Calculated properties

Mg₂VO₃ (space group #164) was studied in r2SCAN+U, where its elongation of the equilibrium crystal habit equals 1.02, its flatness of the equilibrium crystal shape equals 1, its percentage of total facet area from the dominant form in the equilibrium morphology equals 100 %, its average surface energy of the equilibrium crystal shape equals 1.19 J/m², its nanoparticle formation energy (size 5 nm) equals -2.638 eV/atom and its Wulff crystal sphericity equals 0.81.
Within r2SCAN+rVV10, BaNiO₂ (space group #63) is found to have a compression modulus of 90 GPa.